r²SCAN+rVV10 run on monoclinic SnTiO3 (P2_1/m, no. 11) finished: mean distance from Sn to its 3 nearest neighbours = 2.198 Å
r²SCAN+rVV10 run on monoclinic SnPbCdO2Cl2 (Cm, no. 8) finished: mean distance from Sn to its 3 nearest neighbours = 2.192 Å, mean distance from Pb to its 3 nearest neighbours = 2.342 Å